compound  space group  system  theory  remark  substitution energy [eV]
anatase titanium dioxide  I41/amd  Au substituting for Ti (Au_Ti), 1 in 10  HSE06 hybrid DFT  -  12.38
Bi4As2S3  P-3m1  Br substituting for S (Br_S) (3-fold site), 1 in 12  rVV10  -  -0.31
L10 NiFe  -  Co substituting for Fe (Co_Fe), 1 in 16  SevenNet-l3i5 (machine-learned potential)  -  0.15
cesium gallium selenide CsGaSe2  C2/c  In substituting for Ga (In_Ga), 1 in 8  PET-OMat-S (machine-learned potential)  -  0.30
PdAl  P213  Hf substituting for Pd, 1 in 16  DFT-LDA  doubtful: it includes the strain energy of another functional's geometry  2.41
rock salt indium nitride  -  Te substituting for In (Te_In), 1 in 16  r2SCAN meta-GGA  -  3.43
Ge2Bi2Te5  R3m  Cd substituting for Bi (Cd_Bi) (site 2 of 2), 1 in 8  PET-OMat-S (machine-learned potential)  doubtful: it includes the strain energy of another functional's geometry  -0.26
In5GaP2Sb4  P1  Sn substituting for In (Sn_In) (site 3 of 5), 1 in 10  DFT (PBEsol)  -  0.52